Simulation summary

B2 Ga1 O1 S5 Sr1 in P1 / HSE06 hybrid DFT (remark: doubtful: the cell and its end members may not have kept one structure) / enthalpy of mixing ΔH_mix from the R3̄ end members SrGaB₂O₆ and SrGaB₂S₆ -55.04 meV per atom
Pt3 S2 Se4 in P3̄m1 / rev-vdW-DF2 / formation enthalpy -0.4 eV atom⁻¹